DFT results

r2SCAN run on V9Nb2 (space group C2/m), at 6 GPa finished: mean atomic volume = 13.8 Å³ per atom
PBE+U run on La3Co2O7 (lanthanum cobalt oxide) (space group Cmcm) finished: maximum local spin moment = 2.370 Bohr magnetons
r2SCAN run on TlMgSbBr6 (space group P312) finished: mean atomic volume = 35.1 Å³ per atom
N12 run on MgTaIr2 (space group Fm-3m) finished: formation energy per atom = -0.52 eV atom⁻¹
r2SCAN run on intermetallic Zr2AgNi3In2 (space group P-4m2) finished: second-order elastic constant C33 = 176.6 GPa, second-order elastic constant C44 = 61.66 GPa, Poisson's ratio (Hill) = 0.348, polycrystalline longitudinal elastic wave velocity v_l = 4.823 km s⁻¹, S-wave velocity of the polycrystalline material = 2.330 km s⁻¹, Debye temperature from elastic constants = 306.9 K
PBEsol run on intermetallic Pt2Pd3Ni3 (space group Pmmm) finished: minimum optical phonon frequency ω_min at the Γ point (imaginary modes negative) = 90.11 1/cm
PBEsol run on ScRhSi (scandium rhodium silicide) (space group Pnma) finished: mean atomic volume = 15.6 Å³ per atom
r2SCAN+SOC run on Hf6Bi2As (hafnium bismuth arsenide) (space group P-62m) finished: DOS within ~0.2 eV of E_F = 0.685 states/eV per atom
rVV10 run on CCl3F3Pb (space group C2/m) finished: formation energy per atom = -1.11 eV atom⁻¹
MACE-MPA-0+D3(BJ) (machine-learned potential) run on MgZnO2 (magnesium zinc oxide) (space group P3m1) finished: energy relative to the Pna21 phase = 4.86 meV atom⁻¹
PET-OMat-S (machine-learned potential) run on Au5CoNi2 (space group I4/mmm) finished: bulk modulus B_0 = 146 GPa
HSE06+D3 run on CF5NS2 (space group P-1), biaxially strained by -1% in the (100) plane (remark: doubtful) finished: m_e* = 4.87 m_0
r2SCAN+D3(BJ) run on SbO2IF8 (space group P21/c) (remark: without LO-TO splitting) finished: highest Γ-point phonon frequency = 843 1/cm
r2SCAN run on okayamalite (Ca2B2SiO7), uniaxially strained by +2% along [100] finished: strain energy per atom = 3.089 meV atom⁻¹, σ_uniaxial (tensile > 0) = 5.160 GPa
PBEsol run on RbKMoCl4Br2 (space group C2), uniaxially strained by -1.2% along [001] finished: DOS within ~0.2 eV of E_F = 0.588 states/eV per atom, spin polarisation of the electronic states near the Fermi level = 100 %, maximum local spin moment = 1.424 Bohr magnetons, strain energy per atom = 0.225 meV atom⁻¹, σ_uniaxial (tensile > 0) = -0.206 GPa
HSE06+D3 run on COTe (space group R3m), uniaxially strained by +1% along [11-20] (remark: doubtful) finished: hole effective mass m_h* harmonically averaged over directions = 1.768 m_0
PBEsol run on intermetallic ZrMo3 (space group Fm-3m) finished: bulk modulus B_0 = 220 GPa
PET-OMat-S (machine-learned potential) run on intermetallic MnFe3Co (space group I4mm) finished: minimum optical phonon frequency ω_min at the Γ point (imaginary modes negative) = 162.1 1/cm
PBEsol run on In2Ga2P3As (space group Pm), biaxially strained by +1.5% in the (001) plane (remark: doubtful: the gap is so narrow that the bands may be inverted) finished: hole effective mass m_h* harmonically averaged over directions = 0.094 m_0
rev-vdW-DF2 run on ZrTiS4 (zirconium titanium sulfide) (space group C2/m) finished: formation energy per atom = -1.57 eV atom⁻¹
PBEsol run on Sr4SeTe3 (space group Cmmm) finished: mean atomic volume = 34.6 Å³ per atom
HSEsol run on Al6NP4As (space group P3m1) finished: calculated VBM–CBM gap = 0.98 eV
r2SCAN run on Ga2SiO5 (space group Pnma) finished: hole effective mass m_h* harmonically averaged over directions = 2.988 m_0
PBE0 run on BeCdSnO4 (beryllium cadmium tin oxide) (space group P-421m) finished: calculated VBM–CBM gap = 2.73 eV
HSE06+D3(BJ) run on α-oxygen (O), (100) in-plane biaxial strain of -4.5%, no out-of-plane cell relaxation finished: net magnetic moment μ = 1.00 μB/atom
WC run on Hf2CrZn (space group P4/mmm), on the lattice of Ti2CrZn finished: DOS within ~0.2 eV of E_F = 0.884 states/eV per atom, mean carrier speed at the Fermi energy = 3.437 10⁵ m/s
HSE06+D3 run on IAtCl2 (space group P-1), under 1.5 GPa pressure finished: calculated VBM–CBM gap = 1.18 eV
LDA (VWN) run on cubic sodium tantalum oxide (space group Pm-3m) (remark: doubtful) finished: hole effective mass m_h* harmonically averaged over directions = 1.612 m_0
MS2 run on ZnNbVO6 (space group Cm) finished: calculated VBM–CBM gap = 2.71 eV
PBEsol run on Ga4Al3Sb4As3 (space group R3m) finished: mean atomic volume = 26.2 Å³ per atom
r2SCAN run on Rb3KIn4As4H4 (space group R3m) finished: m_e* = 0.10 m_0
HSE06 run on W2SO5 (space group P4mm) finished: unit-cell parameter a = 5.180 Å, cell parameter along the c axis = 5.650 Å, theoretical density = 5.254 g cm⁻³, avg. NN distance r_NN = 1.868 Å, d_min(O–first shell) = 1.694 Å, longest O–X distance (X = first-shell neighbor) = 1.892 Å